{"formula": "titanium disilicide", "sg": "No. 70", "case": "one C atom captured by the Ti monovacancy, C next to 4 Si", "xc": "r²SCAN", "shortest C-Si distance [Å]": 1.89, "distance of C from the nearest ideal Si site (an occupied one) [Å]": 1.57, "distance of C from the nearest vacated Ti site [Å]": 2.7}
{"formula": "interstitial carbon impurity at the (111) twin plane of NiSi (MnP prototype)", "case": "0.88 solute atoms per nm²", "xc": "r²SCAN", "shortest C-Si distance [Å]": 1.90, "shortest C-Ni distance [Å]": 1.98, "expansion normal to the boundary, relative to the clean one [Å]": 0.03}